First-principles data

1. orthorhombic GeSi7 [Pmm2], uniaxial strain ε = +1% along [001]: r2SCAN meta-GGA longest distance from Si to its first shell of neighbours 2.402 Å, mean transverse strain -0.260 %
2. monoclinic Lu2Si2O7 [C2/m], +3% (100) biaxial strain: r2SCAN meta-GGA longest distance from Si to its first shell of neighbours 1.648 Å, strain normal to the (100) plane -2.460 %
3. orthorhombic Si2N2O [Cmc21], +4.5% (001) biaxial strain: r2SCAN meta-GGA longest distance from Si to its first shell of neighbours 1.771 Å, strain normal to the (001) plane -1.675 %
4. orthorhombic ZrSi2 [Cmcm], at a pressure of 6 GPa: r2SCAN meta-GGA longest distance from Si to its first shell of neighbours 2.931 Å, change in volume -4.269 %
5. orthorhombic Si3C [Pmn21]: DFT (PBEsol) longest distance from Si to its first shell of neighbours 1.957 Å
6. orthorhombic Ge2Sn5Si [Cmm2]: r2SCAN meta-GGA longest distance from Si to its first shell of neighbours 2.635 Å
7. orthorhombic SiGe [Fmmm], -1% (001) biaxial strain: r2SCAN meta-GGA longest distance from Si to its first shell of neighbours 2.419 Å, strain normal to the (001) plane 0.709 %
8. orthorhombic TiSi3C4 [Amm2], uniaxial strain ε = +0.75% along [010]: r2SCAN meta-GGA longest distance from Si to its first shell of neighbours 1.943 Å, mean transverse strain -0.187 %
9. triclinic In2Si2S3O3 [P1], uniaxial strain ε = -2% along [001]: HSE06 hybrid DFT longest distance from Si to its first shell of neighbours 1.645 Å, mean transverse strain 0.553 %
10. monoclinic Sn5GeSi3C3 [Cm], -1% (010) biaxial strain: r2SCAN meta-GGA longest distance from Si to its first shell of neighbours 2.591 Å, strain normal to the (010) plane 0.554 %